DFT-PBEsol predicts that the solute element Bi at the (100)-oriented free surface of Cu in Fm3̄m (unreconstructed vicinal (9 1̄ 1) surface, steps along [011], terrace width 11.4 Å, one Bi per 7.6 Å of step length, Bi adatom attached to the step) (remark: converged only to about 0.04 eV) has a WF shift vs. the pristine surface of -0.14 eV.